Calculations on Cu5NiAl2 in Pn-3m with PET-OMat-S (machine-learned potential) yield a volume per atom of 12.2 Å3/atom.